| Formula | Space group | System | Theory | Remark | Result |
|---|---|---|---|---|---|
| BaCaRu2O6 | Imm2 | - | MACE-MPA-0 (machine-learned potential) | - | volume 13 Å³ per atom |
| ZrSe2 | - | sheet, +1.5% uniaxial strain in its plane, at right angles to a shortest lattice vector | PBE | - | ionization potential 5.5 eV |
| RuCuAl4 | Cmmm | (100) plane strained biaxially by +1% | PET-MAD-S 1.6 (machine-learned potential) | - | energy relative to the unstrained cell 1.969 meV/atom; mean in-plane stress, positive in tension 2.271 GPa |
| Cd2InP | Cmcm | - | MACE-MPA-0 (machine-learned potential) | without LO-TO splitting | top optical phonon 235 cm⁻¹ |